Simulation summary

ZnTe; r2SCAN; highest Γ-point phonon frequency of the simulation cell 180.7 cm^-1